Simulation summary

| crystal | symmetry | method | result |
|---|---|---|---|
| Zn3TiSc2 | #123 | r2SCAN | nearest neighbours (Ti–Zn) 2.75 Å; nearest neighbours (Sc–Zn) 2.87 Å |
| Zn2Ir4ZrGe | #123 | r2SCAN | nearest neighbours (Ir–Ge) 2.60 Å; nearest neighbours (Ir–Zn) 2.60 Å; nearest neighbours (Zr–Ir) 2.77 Å |
| RuTmBa2O6 | #225 | r2SCAN | nearest neighbours (Ru–O) 1.96 Å; nearest neighbours (Tm–O) 2.19 Å; nearest neighbours (Ba–O) 2.93 Å |
| Pd6Ca2B | #225 | r2SCAN | nearest neighbours (Pd–B) 2.12 Å; nearest neighbours (Ca–Pd) 2.94 Å |